DFT results

* AgCu9(110) surface (P4/mmm, tetragonal), 7.3 Å thick: DFT-r2SCAN average nearest-neighbor distance 2.482 Å, film thickness measured between the outermost atomic centers 6.167 Å, minimum nearest-neighbour distance 2.451 Å
* Rb2LiTiCl6 (P-3m1), (10-10) surface, 18.1 Å film: DFT-HSE06 average nearest-neighbor distance 2.639 Å, film thickness measured between the outermost atomic centers 16.30 Å
* Cr4SnS8 (F-43m), (001) surface, 10.0 Å film: DFT-r2SCAN average nearest-neighbor distance 2.360 Å, film thickness measured between the outermost atomic centers 7.916 Å, minimum nearest-neighbour distance 2.277 Å
* TaRh3(0001) surface (R-3m, rhombohedral), 11.0 Å thick: DFT-r2SCAN average nearest-neighbor distance 2.627 Å, film thickness measured between the outermost atomic centers 8.822 Å, minimum nearest-neighbour distance 2.595 Å
* W5As4 (I4/m), (110) surface, 13.6 Å film: DFT-r2SCAN average nearest-neighbor distance 2.529 Å, film thickness measured between the outermost atomic centers 11.67 Å, minimum nearest-neighbour distance 2.491 Å
* Li4OBr2 (I4/mmm), (100) surface, 3.9 Å film: DFT-HSE06 average nearest-neighbor distance 2.074 Å, film thickness measured between the outermost atomic centers 2.465 Å, minimum nearest-neighbour distance 1.838 Å
* Sn, slab cut parallel to the (110) plane, ~8 Å thick, outermost Sn replaced by Si: DFT-PBEsol average nearest-neighbor distance 2.906 Å, geometric thickness (center to center of the outermost atoms) 6.764 Å, distance from a substituent to the closest unsubstituted atom of the slab 2.686 Å
* HfRuSb (F-43m), (110) surface, 8.8 Å film: DFT-r2SCAN average nearest-neighbor distance 2.610 Å, film thickness measured between the outermost atomic centers 6.745 Å, minimum nearest-neighbour distance 2.556 Å
* HfTaGe(100) surface (P4/nmm, tetragonal), 9.5 Å thick: DFT-r2SCAN average nearest-neighbor distance 2.733 Å, film thickness measured between the outermost atomic centers 7.832 Å, minimum nearest-neighbour distance 2.707 Å
* Sc2RuNi(110) surface (P4/mmm, tetragonal), 6.7 Å thick: DFT-r2SCAN average nearest-neighbor distance 2.674 Å, film thickness measured between the outermost atomic centers 4.533 Å, minimum nearest-neighbour distance 2.593 Å
* W3GaAl3Ge2(001) surface (C2, monoclinic), 6.7 Å thick: DFT-r2SCAN average nearest-neighbor distance 2.634 Å, film thickness measured between the outermost atomic centers 4.910 Å, minimum nearest-neighbour distance 2.563 Å
* LaIr2GeSi (I4mm), (100) surface, 12.4 Å film: DFT-r2SCAN average nearest-neighbor distance 2.507 Å, film thickness measured between the outermost atomic centers 11.06 Å, minimum nearest-neighbour distance 2.270 Å
* HoSI (Pmmn, orthorhombic): rVV10 (remark: doubtful: the cells may be in different spin or electronic states, so their differences needn't come from the stated change) average nearest-neighbor distance 2.843 Å
* CaThI6 (C2/m, monoclinic), freestanding sheet, 3L: r2SCAN+D3(BJ) average nearest-neighbor distance 3.073 Å, geometric thickness (center to center of the outermost atoms) 17.25 Å, average spacing between adjacent layers 6.463 Å
* CaAlF6(001) surface (Fm-3m, cubic), 12.1 Å thick: DFT-r2SCAN average nearest-neighbor distance 1.844 Å, film thickness measured between the outermost atomic centers 11.71 Å, minimum nearest-neighbour distance 1.785 Å
* Ti4FePd3 (P4/mmm), (110) surface, 6.0 Å film: DFT-r2SCAN average nearest-neighbor distance 2.596 Å, film thickness measured between the outermost atomic centers 4.422 Å, minimum nearest-neighbour distance 2.396 Å
* V3C (Pnma), (010) surface, 13.1 Å film: DFT-r2SCAN average nearest-neighbor distance 2.072 Å, film thickness measured between the outermost atomic centers 12.03 Å, minimum nearest-neighbour distance 1.975 Å
* MgY2Ga2(100) surface (P4/mbm, tetragonal), 3.7 Å thick: DFT-r2SCAN average nearest-neighbor distance 2.834 Å, film thickness measured between the outermost atomic centers 2.292 Å, minimum nearest-neighbour distance 2.708 Å
* CoCu4, (0001) film, about 10 Å thick ({111} on the underlying cubic axes), with Ag for the outermost Cu: DFT-PBEsol average nearest-neighbor distance 2.495 Å, geometric thickness (center to center of the outermost atoms) 8.789 Å, distance from a substituent to the closest unsubstituted atom of the slab 2.760 Å
* SrAuBi(11-20) surface (P-6m2, hexagonal), 11.9 Å thick: DFT-r2SCAN average nearest-neighbor distance 2.949 Å, film thickness measured between the outermost atomic centers 10.35 Å, minimum nearest-neighbour distance 2.724 Å
* Ba6Au2Al(100) surface (Fmmm, orthorhombic), 11.4 Å thick: DFT-r2SCAN average nearest-neighbor distance 3.340 Å, film thickness measured between the outermost atomic centers 8.860 Å, minimum nearest-neighbour distance 3.255 Å
* NaAsS2(001) surface (C2/c, monoclinic), 8.2 Å thick: DFT-HSE06 average nearest-neighbor distance 2.390 Å, film thickness measured between the outermost atomic centers 5.838 Å, minimum nearest-neighbour distance 2.172 Å
* Ca2PtO4 (Pbam), (100) surface, 8.6 Å film: DFT-HSE06 average nearest-neighbor distance 2.075 Å, film thickness measured between the outermost atomic centers 7.918 Å, minimum nearest-neighbour distance 1.973 Å
* FeNi5(010) surface (Cmmm, orthorhombic), 5.2 Å thick: DFT-PBEsol average nearest-neighbor distance 2.414 Å, film thickness measured between the outermost atomic centers 3.346 Å, minimum nearest-neighbour distance 2.414 Å